Calculations on Mo3ReS6Te2 (#25) with rev-vdW-DF2 yield a density of states within about 0.4 eV of the Fermi level of 0.264 states/eV per atom.